Simulation summary

crystal	symmetry	case	method	remark	calculated electronic band gap [eV]
CrNi2Ag	P4/mmm	at a pressure of 5 GPa	HSE06	-	0.00
Sn3ZnO4	Amm2	-3% biaxial strain in the (001) plane, other dimensions held	mBJ	-	1.17
Mn4Pd3Fe	P4/mmm	-	r2SCAN	-	0.00
VPtAl	F-43m	-	WC	doubtful: the gap is so narrow that the bands may be crossed or inverted	0.02